DFT results

## cubic intermetallic LiCuBi [#216]
PBEsol results
calculated band gap: 0.0 eV

## orthorhombic intermetallic TaNbRu₂Co₂ [#44]
PBEsol results
calculated band gap: 0.0 eV